- tetragonal MgNb$_3$Ru$_4$ in No. 139: r²SCAN bulk modulus B$_0$ 228 GPa